compound  space group  theory  ρ_calc [g cm⁻³]  ΔE vs. competing phases [meV/atom]  cohesive energy per atom [eV per atom]  density of states at the Fermi level [per eV per atom]
Ba4AuSn11O16  P1  r²SCAN  6.08  162  4.64  0.15